{"formula": "BaCrPa2CN4", "sg": "Immm", "xc": "r2SCAN", "crystallographic density D_x [g cm⁻³]": 9.27, "energy of cohesion [eV per atom]": 6.25, "Fermi-level density of states [per eV per atom]": 0.148}
{"formula": "Zr2BS", "sg": "P63/mmc", "xc": "PBE", "crystallographic density D_x [g cm⁻³]": 5.67, "decomposition energy (negative if stable) [meV per atom]": -14, "energy of cohesion [eV per atom]": 6.66, "Fermi-level density of states [per eV per atom]": 0.46}
{"formula": "hexagonal SrPt₅", "sg": "P6/mmm, #191", "xc": "r2SCAN", "crystallographic density D_x [g cm⁻³]": 15.75, "decomposition energy (negative if stable) [meV per atom]": -47, "energy of cohesion [eV per atom]": 5.63, "Fermi-level density of states [per eV per atom]": 0.50, "experimental value": "density 16.14 g/cm³ (Cu5Ca type)"}
{"formula": "orthorhombic LaSbOSe₂", "sg": "Pmn2₁, #31", "xc": "r2SCAN", "crystallographic density D_x [g cm⁻³]": 5.77, "decomposition energy (negative if stable) [meV per atom]": -28, "energy of cohesion [eV per atom]": 4.74}
{"formula": "rhombohedral GaMoO₃", "sg": "R3̄, #148", "xc": "r²SCAN+U+rVV10", "crystallographic density D_x [g cm⁻³]": 6.61, "decomposition energy (negative if stable) [meV per atom]": 11}
{"formula": "hexagonal La₃CrAs₅", "sg": "P6₃/mcm, #193", "xc": "r²SCAN+rVV10", "crystallographic density D_x [g cm⁻³]": 6.82, "decomposition energy (negative if stable) [meV per atom]": 61, "energy of cohesion [eV per atom]": 4.79, "Fermi-level density of states [per eV per atom]": 0.28}
{"formula": "Lu3InO6", "sg": "R3", "xc": "r²SCAN+U", "crystallographic density D_x [g cm⁻³]": 9.11, "decomposition energy (negative if stable) [meV per atom]": 51}
{"formula": "trigonal Tl₂MnF₆", "sg": "P3̄m1, #164", "xc": "r²SCAN+U", "crystallographic density D_x [g cm⁻³]": 6.83, "decomposition energy (negative if stable) [meV per atom]": -10}
{"formula": "ZrRu3C", "sg": "Pm-3m", "xc": "r2SCAN", "crystallographic density D_x [g cm⁻³]": 9.99, "decomposition energy (negative if stable) [meV per atom]": 30, "energy of cohesion [eV per atom]": 6.81, "Fermi-level density of states [per eV per atom]": 0.27}
{"formula": "trigonal Sc₃C₂Cl", "sg": "P3̄m1, #164", "xc": "r²SCAN+rVV10", "crystallographic density D_x [g cm⁻³]": 3.62, "decomposition energy (negative if stable) [meV per atom]": -62, "energy of cohesion [eV per atom]": 6.14}
{"formula": "Ta5ReOs4", "sg": "R-3m", "case": "no spin", "xc": "PBE", "crystallographic density D_x [g cm⁻³]": 18.92, "energy of cohesion [eV per atom]": 8.47, "Fermi-level density of states [per eV per atom]": 0.84}
{"formula": "orthorhombic bismuth oxide", "sg": "Iba2, #45", "xc": "r²SCAN+rVV10", "crystallographic density D_x [g cm⁻³]": 9.08, "energy of cohesion [eV per atom]": 4.02, "experimental value": "Bi2O3 (P21/c): cohesive energy 3.61 eV per atom (heats of formation); Bi2O3 (monoclinic, P21/c): density 9200 kg/m³"}
{"formula": "cubic lutetium hexaboride", "sg": "Pm3̄m, #221", "xc": "r2SCAN", "crystallographic density D_x [g cm⁻³]": 5.92, "decomposition energy (negative if stable) [meV per atom]": 100, "energy of cohesion [eV per atom]": 6.26, "Fermi-level density of states [per eV per atom]": 0.11, "experimental value": "density 5.701 g/cm³ (X-ray density)"}
{"formula": "2H-BaNiO3", "sg": "P63/mmc", "xc": "r²SCAN+rVV10", "crystallographic density D_x [g cm⁻³]": 6.24, "decomposition energy (negative if stable) [meV per atom]": -112, "energy of cohesion [eV per atom]": 5.16}
{"formula": "ZnRh2Te4", "sg": "C2/m", "case": "no spin", "xc": "r2SCAN", "crystallographic density D_x [g cm⁻³]": 7.93, "energy of cohesion [eV per atom]": 3.46, "Fermi-level density of states [per eV per atom]": 0.28}
{"formula": "orthorhombic ZrVW", "sg": "Imma, #74", "xc": "PBE", "crystallographic density D_x [g cm⁻³]": 10.25, "decomposition energy (negative if stable) [meV per atom]": -13, "energy of cohesion [eV per atom]": 6.74, "Fermi-level density of states [per eV per atom]": 1.28}
{"formula": "orthorhombic NaSr₂ScSe₄", "sg": "Cmmm, #65", "xc": "r2SCAN", "crystallographic density D_x [g cm⁻³]": 4.21, "energy of cohesion [eV per atom]": 4.39}
{"formula": "trigonal KFe₄GeO₈", "sg": "P3, #143", "xc": "r2SCAN", "crystallographic density D_x [g cm⁻³]": 4.47, "energy of cohesion [eV per atom]": 4.97}
{"formula": "orthorhombic NaRhGe", "sg": "Pnma, #62", "xc": "r2SCAN", "crystallographic density D_x [g cm⁻³]": 6.31, "decomposition energy (negative if stable) [meV per atom]": 109, "energy of cohesion [eV per atom]": 3.89, "Fermi-level density of states [per eV per atom]": 0.32}
{"formula": "Sc4Pd3Sb4", "sg": "P-43m", "xc": "PBE", "crystallographic density D_x [g cm⁻³]": 6.58, "decomposition energy (negative if stable) [meV per atom]": 45, "energy of cohesion [eV per atom]": 4.46, "Fermi-level density of states [per eV per atom]": 0.13}
{"formula": "hexagonal EuPdBi", "sg": "P6₃mc, #186", "xc": "r2SCAN", "crystallographic density D_x [g cm⁻³]": 10.12, "decomposition energy (negative if stable) [meV per atom]": 37, "energy of cohesion [eV per atom]": 3.69, "Fermi-level density of states [per eV per atom]": 1.12}
{"formula": "beta-indium(I) chloride", "xc": "PBE", "crystallographic density D_x [g cm⁻³]": 3.98, "energy of cohesion [eV per atom]": 2.74, "experimental value": "density 4.18 g/cm³ (red, 298 K); InCl (P213): cohesive energy 2.95 eV per atom"}
{"formula": "tetragonal NaBa₂Ag₃S₄", "sg": "P4̄m2, #115", "xc": "r2SCAN", "crystallographic density D_x [g cm⁻³]": 5.39, "decomposition energy (negative if stable) [meV per atom]": 67, "energy of cohesion [eV per atom]": 3.74}
{"formula": "trigonal NaCrTe₂", "sg": "P3̄m1, #164", "xc": "PBE", "crystallographic density D_x [g cm⁻³]": 5.15, "decomposition energy (negative if stable) [meV per atom]": -23, "energy of cohesion [eV per atom]": 3.02}
{"formula": "triclinic Bi₄O₅Se", "sg": "P1̄, #2", "xc": "r²SCAN+rVV10", "crystallographic density D_x [g cm⁻³]": 9.42, "energy of cohesion [eV per atom]": 3.91}
{"formula": "triclinic Li₃AuCl₄", "sg": "P1̄, #2", "xc": "r2SCAN", "crystallographic density D_x [g cm⁻³]": 3.81, "decomposition energy (negative if stable) [meV per atom]": 40, "energy of cohesion [eV per atom]": 3.26}
{"formula": "tetragonal SrOs₂Ge₂", "sg": "I4/mmm, #139", "xc": "r2SCAN", "crystallographic density D_x [g cm⁻³]": 10.65, "decomposition energy (negative if stable) [meV per atom]": 82, "energy of cohesion [eV per atom]": 5.42, "Fermi-level density of states [per eV per atom]": 0.52}
{"formula": "orthorhombic TaMnBe", "sg": "Cmcm, #63", "xc": "r2SCAN", "crystallographic density D_x [g cm⁻³]": 10.66, "decomposition energy (negative if stable) [meV per atom]": 45, "energy of cohesion [eV per atom]": 5.14, "Fermi-level density of states [per eV per atom]": 0.58}
{"formula": "C5H2N3Cl", "sg": "P1", "xc": "r²SCAN+D4", "crystallographic density D_x [g cm⁻³]": 1.64}
{"formula": "CsNaS", "sg": "P4/nmm", "xc": "r2SCAN", "crystallographic density D_x [g cm⁻³]": 3.44, "decomposition energy (negative if stable) [meV per atom]": -41, "energy of cohesion [eV per atom]": 2.86}
{"formula": "orthorhombic yttrium orthoaluminate", "sg": "Pnma, #62", "xc": "r2SCAN", "crystallographic density D_x [g cm⁻³]": 5.35, "decomposition energy (negative if stable) [meV per atom]": -2, "energy of cohesion [eV per atom]": 6.89, "experimental value": "density 5.35 g/cm³ (orthorhombic, single crystal, undoped)"}
{"formula": "monoclinic Zn₂BeO₃", "sg": "Cc, #9", "xc": "PBE", "crystallographic density D_x [g cm⁻³]": 5.08, "energy of cohesion [eV per atom]": 4.36}